r²SCAN+rVV10 predicts that ordered AgHf0.5Ti0.5O5As (space group Pna2_1) has a volume of 14.3 Å³ per atom.
r²SCAN+rVV10 predicts that AuTaO4 (space group C2/c) has a volume of 12.9 Å³ per atom.
r2SCAN gives wurtzite-stannite Cu2CdSiSe4 a volume of 22.4 Å³ per atom.
r²SCAN+rVV10 predicts that TiRuP (space group P-62m) has a volume of 13.6 Å³ per atom.
r²SCAN+U gives MgNi10V2O16 (space group R-3m) a volume of 9.8 Å³ per atom.
r2SCAN predicts that CaDy2Ta2WN6 (space group Cmcm) has a volume of 11.8 Å³ per atom.
r²SCAN+rVV10 predicts that BiScGe2Te6 (space group R3) has a volume of 32.6 Å³ per atom.
HSE06+D3 gives Ge6Sb3As (space group Pm) a volume of 25.4 Å³ per atom.
r2SCAN predicts that Li2Zr2Rh2TlSb (space group P-4m2) has a volume of 16.9 Å³ per atom.
r²SCAN+rVV10 predicts that ordered CdSe0.25S0.75 (space group Pmn2_1) has a volume of 25.8 Å³ per atom.
r2SCAN gives TaCu3Po4 (space group P3m1) a volume of 26.2 Å³ per atom.
r2SCAN predicts that BeZn8As6 (space group P2_1) has a volume of 18.7 Å³ per atom.
r2SCAN gives In3O (space group I4/mmm) a volume of 22.6 Å³ per atom.
r2SCAN gives Sc2PdB3C3Bi (space group P3) a volume of 13.8 Å³ per atom.
r2SCAN predicts that Sr2Ta5Fe4Co2Sb5S2 (space group I-4m2) has a volume of 18.4 Å³ per atom.
r2SCAN gives Dy4VMn3B16 (space group Pm) a volume of 9.7 Å³ per atom.